DFT results

Compound & Space group & Case & Method & Mean of the two principal surface stresses (tension positive) [N/m] \\
\hline
Ta$_2$K$_3$S$_{11}$(001) surface & C2/c, no. 15 & terminated by S (out of KS$_2$) over KS (out of KS$_2$) and K & r2SCAN+rVV10 & 0.1 \\
anti-Ruddlesden-Popper Ca$_4$Sb$_2$O(110) surface & I4/mmm, no. 139 & terminated by half a plane of Ca over Ca$_2$Sb$_2$O & r2SCAN+rVV10 & 0.6 \\
La2InGe2 & P4/mbm & (100) surface, ending in half a plane of In over Ge & DFT (r2SCAN) & 0.4 \\
TiNiSi-type SnPtLa(100) surface & - & terminated by La over Sn & DFT (r2SCAN) & 1.2 \\
CaN & C2/m & (31-1) surface, ending in Ca over CaN2 & DFT (r2SCAN) & 1.2 \\
SiTe$_3$(010) surface & Pnma, no. 62 & terminated by Te over SiTe & r2SCAN+rVV10 & 0.6 \\
fcc aluminum(100) surface & - & terminated by Al over Al & DFT (r2SCAN) & 0.8 \\
CuBiO$_2$(001) surface & P2$_1$/m, no. 11 & terminated by O over Bi & r2SCAN+rVV10 & 0.3 \\
Co$_4$MgTb(110) surface & F$\bar{4}$3m, no. 216 & terminated by half a plane of Co over TbMgCo$_2$ & DFT (r2SCAN) & 1.7 \\
Sn$_4$Rh$_2$La(001) surface & Pnma, no. 62 & terminated by Sn over Rh (out of RhSn), half a plane of La, Sn (out of RhSn), Sn, Sn and 2 Rh & DFT (r2SCAN) & 1.3 \\
CH$_5$B$_9$Br$_5$Cs(100) surface & P4/nmm, no. 129 & terminated by H over 2 Br and B & r2SCAN+rVV10 & 0.0 \\
BiInO2 & P63/mmc & (10-10) surface, ending in BiO2 over 2 In & DFT (r2SCAN) & 0.8 \\
GaTi$_3$C$_2$ MAX phase(10$\bar{1}$2) surface & - & terminated by half a plane of Ga$_2$C$_2$ over Ti & DFT (r2SCAN) & 0.6 \\
BaZnSbF & P4/nmm & (100) surface, ending in BaZnSbF over BaZnSbF & DFT (r2SCAN) & 0.4 \\
AgNiS$_2$O$_8$(001) surface & P$\bar{1}$, no. 2 & terminated by half a plane of Ag over O & DFT (r2SCAN) & -0.1 \\
CuNbO3 & P21/c & (001) surface, ending in half a plane of Cu2O2 over 2 O, Nb, Nb, 2 O and Cu2O2 & DFT (r2SCAN) & 2.0 \\
palmierite-type Nb$_2$Ba$_3$O$_8$(0001) surface & - & terminated by Ba over 3 O & DFT (r2SCAN) & 0.8 \\
AuCu$_3$Ba$_2$Sb$_4$(001) surface & P$\bar{4}$m2, no. 115 & terminated by half a plane of CuAu over Sb & DFT (r2SCAN) & -0.6 \\
Ru2B3 & P63/mmc & (10-10) surface, ending in Ru2B3 over Ru2B3 & DFT (r2SCAN) & 0.6 \\
MgZnSe2 & Pmn21 & (110) surface, ending in MgZnSe2 over MgZnSe2 & r2SCAN+rVV10 & 0.1 \\
CdHg$_2$Te$_2$Se(110) surface & Cmc2$_1$, no. 36 & terminated by Cd over HgTeSe & r2SCAN+rVV10 & 0.3 \\
Ag$_3$SbF$_{12}$(110) surface & P$\bar{1}$, no. 2 & terminated by F over F and 2 F & DFT (r2SCAN) & 0.2 \\
PtIrNiTi(111) surface & Pmmm, no. 47 & terminated by PtIrNiTi over PtIrNiTi & DFT (r2SCAN) & 2.6 \\
TiBiSbO$_6$(10$\bar{1}$2) surface & P$\bar{3}$1c, no. 163 & terminated by 2 O over 2 O and TiSb & DFT (r2SCAN) & 0.2 \\